Crystal  Symmetry  Case  Functional  Phonon thermal conductivity [W/m-K]  kL (no isotope scattering) [W/m-K]  Lattice contribution to the thermal conductivity with 100 nm grains [W/m-K]  Phonon thermal diffusivity [mm²/s]  Volumetric specific heat at constant volume [MJ/(m³ K)]  Heat-capacity-weighted anharmonic phonon linewidth as a percentage of frequency
fergusonite YNbO4  C2/c  at 300 K  DFT-r2SCAN  5.0  5.0  3.9  2.0  2.55  2.4